Task: estimate the DFT (PBEsol) result for tetragonal Na$_{2}$MnSnS$_{4}$ [I$\bar{4}$, tetragonal].
Answer: harmonic average of the effective mass of holes over crystal directions 8.735 m0, Voigt–Reuss–Hill shear modulus 7.36 GPa, Young's modulus E in the Hill approximation 20.25 GPa, maximum phonon frequency at Γ (simulation cell) 345.1 cm-1, largest atomic spin magnetic moment 4.037 μ_B and polycrystalline Poisson's ratio ν (Hill average) 0.376

Task: estimate the HISS result for CuBC4N4 [P-43m] (-1.6% biaxial strain in the (001) plane).
Answer: calculated minimum direct band gap 5.615 eV

Task: estimate the vdW-DF result for rhombohedral NaGeAs [R3m, rhombohedral].
Answer: c$_{33}$ 41.18 GPa, c$_{44}$ 10.58 GPa, polycrystalline Poisson's ratio ν (Hill average) 0.248, v$_{L}$ (polycrystal) 3.793 km s⁻¹, v$_{t}$ (polycrystal) 2.196 km s⁻¹ and Θ$_{D}$ (elastic) 245.2 K

Q: What does r2SCAN meta-GGA give for tetragonal ordered Hf$_{0.75}$Zr$_{0.25}$GeSb [I4mm, tetragonal] (pressure: 1 GPa)?
A: The a-axis lattice constant is 5.366 Å, the c-axis length is 17.20 Å, the ρ is 9.415 g/cm³, the average nearest-neighbor distance is 2.824 Å, the shortest Hf–neighbor distance in the first coordination shell is 2.857 Å and the largest Hf–ligand distance in the first coordination shell is 3.132 Å.

Task: estimate the DFT (PBEsol) result for tetragonal Ag$_{2}$GaBO$_{4}$ [I$\bar{4}$, tetragonal] (+1.5% equibiaxial strain in (001)) (remark: without LO-TO splitting).
Answer: highest-frequency Γ mode without LO–TO splitting 851 cm-1

Q: What does SevenNet-0 (machine-learned potential) give for rhombohedral MgSc$_{2}$HfO$_{6}$ [R3, rhombohedral]?
A: The c$_{44}$ is 73.51 GPa, the polycrystalline Poisson's ratio ν (Hill average) is 0.300, the v$_{L}$ (polycrystal) is 6.808 km s⁻¹, the v$_{t}$ (polycrystal) is 3.635 km s⁻¹ and the Θ$_{D}$ (elastic) is 530.7 K.

Q: What does r2SCAN meta-GGA give for rhombohedral Gd$_{2}$N [R$\bar{3}$m, rhombohedral]?
A: The calculated band gap is 0.00 eV.

Task: estimate the r2SCAN meta-GGA result for trigonal RbAg$_{3}$Te$_{2}$ [P$\bar{3}$m1, trigonal].
Answer: a-axis lattice constant 5.915 Å, c-axis length 7.244 Å, ρ 5.025 g/cm³ and average nearest-neighbor distance 2.859 Å

Task: estimate the HISS+SOC result for trigonal NaLi$_{2}$AcP$_{2}$ [P$\bar{3}$m1, trigonal] ((0001)-plane biaxial strain: -4.5%, cell clamped out of plane).
Answer: calculated minimum direct band gap 1.799 eV

Task: estimate the r2SCAN meta-GGA result for RbKSe [F-43m] (remark: without LO-TO splitting).
Answer: highest-frequency Γ mode without LO–TO splitting 111 cm-1

Task: estimate the r2SCAN meta-GGA result for tetragonal Ti$_{2}$IrB$_{2}$ [P4/mbm, tetragonal].
Answer: enthalpy of formation -1.03 eV atom⁻¹

Task: estimate the DFT (PBEsol) result for trigonal Zn$_{6}$S$_{3}$Se$_{2}$Te [P3m1, trigonal] (+1.5% equibiaxial strain in (0001)) (remark: without LO-TO splitting).
Answer: highest-frequency Γ mode without LO–TO splitting 323 cm-1

Task: estimate the HSE06 hybrid DFT result for monoclinic Rh$_{4}$Co [C2/m, monoclinic].
Answer: net spin moment 0.54 Bohr magnetons per atom

Task: estimate the PET-OMat-S (machine-learned potential) result for LiCuSc2Se4 [I-42m].
Answer: lowest optical-branch frequency at the BZ center (negative for an imaginary mode) 58.31 cm-1

Task: estimate the DFT-LDA result for Ta3Pd2 [I4/mmm] (+2% biaxial strain in the (001) plane).
Answer: mean atomic volume 16.3 A^3/atom

Task: estimate the optB88-vdW result for triclinic LuMoO$_{4}$Cl [P$\bar{1}$, triclinic].
Answer: mean atomic volume 16.9 A^3/atom

Task: estimate the Stillinger-Weber (force field) result for trigonal ordered HgSe$_{0.75}$Te$_{0.25}$ [P3m1, trigonal].
Answer: mean atomic volume 29.5 A^3/atom

Q: What does DD-r2SCANH give for rhombohedral NaGeCl$_{3}$ [R3c, rhombohedral] (+0.75% equibiaxial strain in (0001))?
A: The calculated minimum direct band gap is 6.612 eV.

Task: estimate the r2SCAN meta-GGA result for alpha-SnS [Pnma] (-1% uniaxial strain along [001]) (remark: without LO-TO splitting).
Answer: highest-frequency Γ mode without LO–TO splitting 295 cm-1

Q: What does DFT (PBEsol) give for monoclinic ordered Ba$_{1.5}$Sr$_{1.5}$OS$_{2}$ [Cm, monoclinic] (remark: doubtful)?
A: The electron band mass is 0.46 m0.

Q: What does DFT (PBEsol) give for RaPdO3 [P63mc]?
A: The ε(0) is 14.6.

Task: estimate the DFT (PBEsol) result for WMn2Si [Fm-3m].
Answer: c$_{44}$ 143.0 GPa, polycrystalline Poisson's ratio ν (Hill average) 0.294, v$_{L}$ (polycrystal) 6.573 km s⁻¹, v$_{t}$ (polycrystal) 3.553 km s⁻¹ and Θ$_{D}$ (elastic) 518.9 K

Q: What does MACE-MPA-0 (machine-learned potential) give for cubic CuNiSb [F$\bar{4}$3m, cubic]?
A: The enthalpy of formation is -0.11 eV atom⁻¹.

Q: What does r2SCAN meta-GGA give for orthorhombic NbCo$_{5}$ [Cmmm, orthorhombic]?
A: The lowest optical-branch frequency at the BZ center (negative for an imaginary mode) is 147.3 cm-1.

Task: estimate the TM result for ZnMoN2 [P63/mmc] (+1.5% biaxial strain in the (10-10) plane).
Answer: mean atomic volume 10.0 A^3/atom

Task: estimate the r2SCAN meta-GGA result for tetragonal Ca$_{2}$CuN$_{2}$ [I4/mmm, tetragonal].
Answer: ρ$_{0λ}$ along c 19.59 10⁻¹⁶ Ω m²

Q: What does SevenNet-l3i5 (machine-learned potential) give for cubic MgTiIrGa [F$\bar{4}$3m, cubic]?
A: The enthalpy of formation is -0.48 eV atom⁻¹.

Q: What does PET-MAD-S 1.6 (machine-learned potential) give for monoclinic ZnAl$_{2}$GeN$_{4}$ [Pm, monoclinic]?
A: The mean atomic volume is 10.9 A^3/atom.

Task: estimate the HSE06 hybrid DFT result for monoclinic MgCdHgSe$_{3}$ [Cm, monoclinic].
Answer: calculated band gap 1.54 eV

Task: estimate the DFT (PBEsol) result for orthorhombic HfMoGe [Pnma, orthorhombic] (uniaxially strained by +0.5% along [010]).
Answer: mean atomic volume 16.8 A^3/atom

Q: What does PET-OMat-S (machine-learned potential) give for tetragonal AuAg$_{2}$Sn [P4/mmm, tetragonal] (remark: without LO-TO splitting)?
A: The highest-frequency Γ mode without LO–TO splitting is 132 cm-1.

Q: What does r2SCAN+D4 give for cubic ordered Zn$_{0.75}$Cd$_{0.25}$S [P$\bar{4}$3m, cubic]?
A: The maximum phonon frequency at Γ (simulation cell) is 328.3 cm-1 and the formation energy referenced to the F$\bar{4}$3m phases of ZnS and CdS is 17.08 meV per atom.